Calculated properties

When a Si interstitial in zincblende AlP is calculated with DFT-HSE06, the Si–Al nearest-neighbour bond length for charge +2 is 2.57 Å, the Si–P nearest-neighbour bond length for charge +1 is 2.26 Å and the Si–P nearest-neighbour bond length for charge 0 is 2.27 Å.
When Si at the F position in alpha-AlF3 (space group R-3c) is calculated with DFT-HSE06, the Si–Al nearest-neighbour bond length for charge 0 is 2.32 Å, the off-center distance of the Si dopant, charge state 0 is 0.86 Å, the Si–Al nearest-neighbour bond length for charge -1 is 2.33 Å, the off-center distance of the Si dopant, charge state -1 is 1.07 Å, the Si–Al nearest-neighbour bond length for charge -2 is 2.29 Å and the off-center distance of the Si dopant, charge state -2 is 1.05 Å.